Computed values

HSE06 run on V_O–N complex near the a-SiO2/a-InGaZnO4 interface, model 2, 0.5 Å into the amorphous InGaZnO4 from interface 2 (remark: one site in one model; the defect moves or rebonds away from this site; a lower structure may be missing; includes a wider rearrangement of the stack; an unsure charge correction; not checked against measurements) finished: Eb(N) at EF = EV of a-InGaZnO4 (vs. free N atom, Eb > 0 means bound) = 4.17 eV
r2SCAN run on (V_O + N) near the interface of amorphous SiO2 with overlying orthorhombic HfO2(100), 0.3 Å into the orthorhombic HfO2 from interface 1 (remark: one site in one model; includes a wider rearrangement of the stack; not checked against measurements) finished: binding energy with respect to atomic N (positive = exothermic binding), q = +2 → +2 = 1.81 eV, binding energy with respect to atomic N (positive = exothermic binding), q = +1 → +1 = 4.09 eV